{"compound": "triclinic K3NaAg2SbBi", "space_group": "P1, #1", "method": "MS-B86bl", "remark": "doubtful: it includes the strain energy of another functional's geometry", "relative energy taking the Pm atomic ordering with 48% unlike-species pairs as zero [meV per atom]": 0.737}